Calculated properties

According to PET-OMat-S (machine-learned potential), Sr2BaSb2 (Cmc21, no. 36) (remark: without LO-TO splitting) has a top optical phonon of 152 cm⁻¹.
According to PBE+U, NiBaGeO4 (P212121, no. 19) has a largest spin moment on one atom of 1.770 μB.
At the PBEsol level, NbNiAl2 (I-4m2) shows a lattice constant a of 3.773 Å, a lattice constant c of 8.097 Å, a density of 5.923 g/cm³, a mean distance to the nearest neighbour of 2.668 Å, a shortest distance from Ni to its first shell of neighbours of 2.668 Å and a longest distance from Ni to its first shell of neighbours of 2.767 Å.
At the PET-MAD-S 1.6 (machine-learned potential) level, YLaP2 (P4/mmm, no. 123) (remark: without LO-TO splitting) shows a top optical phonon of 256 cm⁻¹.